First-principles data

α-cristobalite SiO2(101) with 4.9 single silanols per nm², band of the bend of OH bonded to La and Si (mixed with the bend of OH bonded to Si; Si-O stretch of OH bonded to Si; one mode per cell) at the reacting site before the step La-O-H* + HfCl4 → La-O-HfCl3* + HCl (earlier: LaCp3 binds at O-H and loses Cp as CpH, then H2O replaces the grafted group's Cp with OH, releasing CpH (twice)), 1.6 nm² cell | rev-vdW-DF2 (remark: such values missed their lab check in r2SCAN+rVV10; other bonds also changed, which the equation doesn't show) | ν̃_harm: 929 cm^-1
AlN(10-10), with one NH2 on each top Al and one H on each top N, reaction N-AlMeCl* + H → N-AlCl* + CH4 (ligand's removal by a hydrogen atom; following N-H* + AlMe2Cl → N-AlMeCl* + CH4; the grafted Al is bonded to one N and one NH2 of the surface), 0.93 nm² cell | transition-state theory on RPBE//r2SCAN+rVV10 (remark: not checked against measurements) | log10 of the reaction rate per free site (s⁻¹) from the gas phase at 1 Torr and 100 °C: -3.8 | log10 of the reaction rate per free site (s⁻¹) from the gas phase at 1 Torr and 200 °C: -1.9 | log10 of the reaction rate per free site (s⁻¹) from the gas phase at 1 Torr and 300 °C: -0.6 | log10 of the reaction rate per free site (s⁻¹) from the gas phase at 1 Torr and 400 °C: 0.3
clean wurtzite ZnO(101̄0) slab, ordered monolayer of the alcohol C8H18O (R-OH → RO* + H*, R = octyl, H* on a surface anion), 2.98 × 10¹⁴ molecules/cm², 1 per cell | r2SCAN+rVV10 on rev-vdW-DF2 geometries (remark: this kind of calculation missed its lab check; such changes were mostly too negative) | work function shift ΔΦ on coating (vacuum-level step, excluding band bending): -0.70 eV
reaction Rh(EtCp)(cod)* → Rh(EtCp)* + cod* on Rh(211) precovered with 1.1 (EtCp) per nm², 1.78 nm² cell, cod: 1,5-cyclooctadiene | harmonic transition-state theory on r2SCAN+rVV10//rev-vdW-DF2 (remark: the same calculation in rev-vdW-DF2 missed its lab check on clean surfaces' barriers; an adsorbate's ring lies on the surface, and has nearly left its metal; DFT didn't follow the whole path; the slab's lower magnetic state isn't used; may be too fast, as any rise to the separated fragments isn't counted) | log10 k_fwd (s⁻¹) at 200 °C: 12.4 | log10 k_fwd (s⁻¹) at 300 °C: 12.3 | log10 k_fwd (s⁻¹) at 400 °C: 12.2
initial transition state for neutral hydrolysis of the Si-Si bond of Si(SiH₃)(OH)₂-SiH₃ (cluster model of Si) in water, 1 further explicit water, in pure water, associative path; at this point: Si-O forms and 2 H transfers | B3LYP-D4/C-PCM | length of the Si–Si bond to the leaving group: 2.358 angstrom | modulus of the imaginary frequency ω_i: 640 cm^-1 | incipient Si–O bond length: 1.871 angstrom | angle θ between the incipient bond and the bond to the leaving group (LG): 89 deg
Hf₀.₅Zr₀.₅O₂ (polar orthorhombic Pca2₁) doped with Gd on 12.5% of the cation sublattice and charge-balanced by vacancies on 3.12% of O sites, (111)-oriented film at 0% biaxial strain, single Hf₁₄Zr₁₄Gd₄O₆₂ special quasirandom structure, lowest unconstrained polarization-switching path found for 32 formula units | r2SCAN (remark: not checked against measurements) | activation barrier for ferroelectric switching: 61.1 meV per formula unit
H substituting for one Ir atom at a depth of 3.5 Å in Si-terminated IrSi(011), b < a < c, H sits off-centre in its vacancy, formation of the vacancy included | r2SCAN+rVV10 on rescaled rev-vdW-DF2 geometries (remark: the same calculation in rev-vdW-DF2 missed its lab check on pure metals) | replacement energy of Ir by H, with ½ H₂(g) as the H source and solid Ir as the Ir reservoir: 1.64 eV
amorphous InGaO_x (In/Ga = 1/2), O atom (neighbours Ga at 1.95 Å (which has 5 O), In at 2.14 Å (5 O), In at 2.23 Å (6 O)), non-defective cell, melt-quench realization 5, spectrum broadened by 1 eV, photon energies calibrated using the experimental ZnO peak | r2SCAN with a full core hole (remark: such values missed their lab check; a learned potential made the glass) | O K-edge onset energy (σ = 0.25 Mb): 531.39 eV | center of gravity of the O K-edge absorption from 528 to 548 eV: 538.32 eV | energy of the 1st of 3 peaks in the oxygen K-edge X-ray absorption spectrum: 534.3 eV | O K-edge absorption peak energy (2nd of 3 peaks): 538.4 eV | oxygen K-edge NEXAFS peak position (3rd peak out of 3): 545.3 eV
tetragonal GeO₂, F–Ga defect pair (F_O–Ga_Ge), charge 0, atom: O with 2 Ge at 1.86 Å and 1 Ga at 1.93 Å, 1.9 Å from the defect | r2SCAN | ground-state q_Bader(O): -1.30 e | Δq_Bader(O) relative to the pristine bulk: -0.01 e
amorphous GaZnO_x (Ga/Zn = 1/1), O atom (bonded to 1 Ga and 2 Zn at 1.81 to 1.95 Å), non-defective cell, melt-quench realization 3 | HSE06 on r2SCAN geometries (remark: such values missed their lab check; a learned potential made the glass) | nuclear quadrupole coupling constant C_Q of ¹⁷O: 4.99 MHz
P21/c HfO₂ with S substituting for 1.56% of the anions, supercell of Hf₃₂O₆₃S, σ_ij = 0 for all components | HSE06 | average clamped static dielectric constant: 17.6 | smallest eigenvalue of the static ε_r tensor at zero strain change: 14.8 | middle principal static relative permittivity at fixed strain: 18.1 | largest eigenvalue of the static dielectric tensor at fixed strain: 19.9
uncoated hexagonal La₂O₃ (0001), ordered monolayer of the alcohol C4H10O (R-OH → RO* + H*, R = butyl, H* on a surface anion), 3.74 × 10¹⁴ molecules/cm², 2 per cell | rev-vdW-DF2 (remark: this kind of calculation missed its lab check; such changes were mostly too negative; includes a rearrangement of the surface) | work function shift ΔΦ on coating (vacuum-level step, excluding band bending): -1.27 eV